Calculated properties

compound & system & functional & remark & result \\
\hline
isolated slab with 6 metal-atom layers built from bulk P42/nmc ZrO$_2$ in the (101) orientation & indexed on a 3.6 × 3.6 × 5.2 Å cell, 1×2 cell, bare, doped with 2 Y for Zr and 1 O vacancy per 91 Å² cell, dopants in the middle layers & PBEsol on r²SCAN+rVV10 geometries & not checked against measurements & solution energy relative to bixbyite Y$_2$O$_3$ and monoclinic ZrO$_2$ -0.001 eV per Y; absolute difference in vacuum-level step between the doped and undoped films 0.20 eV \\
free-standing (-111) slab of monoclinic (P21/c) Hf$_{0.5}$Zr$_{0.5}$O$_2$ with 6 cation layers & Hf and Zr in alternate planes, bare, doped with 2 Y for Hf and 1 O vacancy per 44 Å² cell, dopants in the second cation layer & one-shot HSE06 on r²SCAN+rVV10 orbitals and geometries & not checked against measurements; includes a move of the O vacancy to the surface & solution energy relative to bixbyite Y$_2$O$_3$ and monoclinic HfO$_2$ 0.215 eV per Y \\
a free-standing (100) film of 6 cation layers cut from polar orthorhombic (Pca21) HfO2 & polar axis c, 1×2 cell, bare, doped with 2 Y for Hf and 1 O vacancy per 51 Å² cell, dopants in the middle layers & r²SCAN on r²SCAN+rVV10 geometries & not checked against measurements; the doped film is only metastable & solution energy relative to bixbyite Y$_2$O$_3$ and monoclinic HfO$_2$ 0.744 eV per Y; absolute difference in vacuum-level step between the doped and undoped films 0.43 eV \\